Computed values

Compound & Symmetry & Theory & Result \\
\hline
La$_{11}$Mn$_3$C$_{18}$ & No. 148 & DFT-HSE06 & calculated lowest direct bandgap 0.88 eV; calculated E$_g$ (with SOC) 0.77 eV \\
Rb$_3$MnO$_3$ & No. 14 & DFT-HSE06 & calculated lowest direct bandgap 3.00 eV \\